DFT results

Q: What does DFT (r2SCAN) give for Sr3RuCoO7 (I4mm)?
A: The net magnetic moment μ is 0.00 μ_B/atom.

Q: What does DFT-PBE give for Fe2Co7Pt (P3m1)?
A: The net magnetic moment μ is 1.68 μ_B/atom.

Q: What does DFT-PBE give for TiCo6Ge3Si3 (P3m1)?
A: The net magnetic moment μ is 0.02 μ_B/atom.

Q: What does DFT-PBE give for C15 ZrCo2 (Fd-3m) (opposite spins on successive (001) layers)?
A: The net magnetic moment μ is 0.00 μ_B/atom.

Q: What does DFT (LDA) give for Nb3VO8 (Cmmm) (remark: not the ground state)?
A: The net magnetic moment μ is 0.25 μ_B/atom.

Q: What does DFT (r2SCAN) give for AgEuHfWO6 (F-43m)?
A: The net magnetic moment μ is 0.68 μ_B/atom.

Task: estimate the DFT-PBE result for VTaO4 (Cmmm) ([001] axis strained by +2.4%, remaining dimensions unchanged).
Answer: net magnetic moment μ 0.33 μ_B/atom

Task: estimate the DFT (r2SCAN) result for Na3Ag3FeO4 (P63mc).
Answer: net magnetic moment μ 0.00 μ_B/atom